Simulation summary

rhombohedral Bi2SnTe4 in R-3m, no. 166 was studied in r2SCAN+rVV10, where its formation energy equals -0.28 eV per atom. In experiments on Bi2SnTe4 (R-3m), the formation enthalpy is -170.5 kJ/mol (298 K, EMF).
Within DFT-r2SCAN, BiTi3N3 in P4/nmm (no spin) is found to have a formation energy of -1.50 eV per atom.
monoclinic CoMn2S3 in Cc, no. 9 was studied in r2SCAN+rVV10, where its formation energy equals -0.88 eV per atom.
Within DFT-r2SCAN, orthorhombic Ca3TiOS4 in Cmcm, no. 63 is found to have a formation energy of -2.35 eV per atom.
monoclinic ReFeNi2 in C2/m, no. 12 was studied in DFT-r2SCAN, where its formation energy equals -0.04 eV per atom.
triclinic Zr3NS4O17F5 in P1, no. 1 was studied in DFT-r2SCAN, where its formation energy equals -2.17 eV per atom.
monoclinic Cu4SnO4 in P2/c, no. 13 was studied in r2SCAN+rVV10, where its formation energy equals -0.88 eV per atom.
rhombohedral Mg6Ga2O9 in R-3m, no. 166 (NM calculation) was studied in DFT-r2SCAN, where its formation energy equals -2.68 eV per atom.
Within DFT-r2SCAN, monoclinic Zr3TaRu4B8 in Pm, no. 6 is found to have a formation energy of -0.72 eV per atom.
monoclinic Nb2S5 in P2_1/m, no. 11 was studied in r2SCAN+rVV10, where its formation energy equals -0.98 eV per atom.
Within r2SCAN+rVV10, trigonal GaAlS3 in P-3m1, no. 164 (NM calculation) is found to have a formation energy of -0.92 eV per atom.
monoclinic TlCoF5 in C2/c, no. 15 was studied in r2SCAN+U, where its formation energy equals -2.13 eV per atom.